Computed values

## Li2Cd2NP (space group No. 160)
GGA-PBE results
remark: doubtful: it includes the strain energy of another functional's geometry
formation energy: -0.16 eV/atom